DFT results

Compound	Space group	Case	Theory	Result
CoNi2Ge	P4/mmm	-	MS-B86bl	electronic density of states near the Fermi level (within about 0.2 eV) 0.399 states/eV per atom; Fermi-surface average of v_F 2.016 10⁵ m/s; spin polarization around the Fermi energy -45.89 %; maximum atom-resolved spin moment 0.839 μ_B
Ta3V3N10	Amm2	+1% equibiaxial strain in (001), other strain components zero	HSE	computed bandgap energy 1.42 eV